TaTc6Ga (P-6m2)
functional: r2SCAN meta-GGA
net moment: 0.0 μB per atom

AgNbS2 (P63/mmc)
functional: r²SCAN+rVV10
net moment: 0.0 μB per atom

Ca3PbTi4O12 (Pm)
functional: r²SCAN+rVV10
net moment: 0.0 μB per atom

CuNbCl6 (P3)
functional: r²SCAN+D4
net moment: 0.0 μB per atom

Ca₂Pd₃PtAs₃ (Imm2)
functional: r2SCAN meta-GGA
net moment: 0.0 μB per atom

Ag₃TeI (Pmm2)
functional: r²SCAN+rVV10
net moment: 0.0 μB per atom

NiSe₂ (P3̄m1)
functional: r²SCAN+rVV10
net moment: 0.0 μB per atom

YPd₃Si₂ (Imma)
functional: r2SCAN meta-GGA
net moment: 0.0 μB per atom

KLaGe₄ (P3̄m1)
functional: r2SCAN meta-GGA
net moment: 0.0 μB per atom

Ta₂CoSi₂ (P4/mbm)
functional: DFT (PBE)
net moment: 0.0 μB per atom

Pd₃Hg₂O₂ (R3̄m)
functional: r2SCAN meta-GGA
net moment: 0.0 μB per atom

AgZn (P4/mmm)
functional: r2SCAN meta-GGA
net moment: 0.0 μB per atom

Ni₄FeO₅ (I4/m)
functional: r²SCAN+U
net moment: 0.0 μB per atom

Cs₂HBr₃Cl₂ (R3̄m)
functional: r2SCAN meta-GGA
net moment: 0.0 μB per atom

vacancy-ordered double perovskite K₂TiCl₆
functional: r²SCAN+rVV10
net moment: 0.0 μB per atom

CaErMg2 (Fm-3m)
functional: r2SCAN meta-GGA
remark: 4f moments left out
net moment: 0.0 μB per atom

PdTe (Fm3̄m)
functional: DFT (PBEsol)
net moment: 0.0 μB per atom

UOI₄ (I4/m)
functional: r²SCAN+D4
net moment: 0.0 μB per atom

RbLiMo₃O₁₀ (Pmma)
functional: r2SCAN meta-GGA
net moment: 0.0 μB per atom

Sr₄AlGe₃ (Pmm2)
functional: r2SCAN meta-GGA
net moment: 0.0 μB per atom

CsKHfO₃ (Cc)
functional: r2SCAN meta-GGA
net moment: 0.0 μB per atom

half-Heusler ZrRhSb
functional: r2SCAN meta-GGA
net moment: 0.0 μB per atom

ZrTa₂NbB₄ (Pmm2)
functional: r2SCAN meta-GGA
net moment: 0.0 μB per atom

Cs₂PtI₆ (Fm3̄m)
functional: r²SCAN+rVV10
net moment: 0.0 μB per atom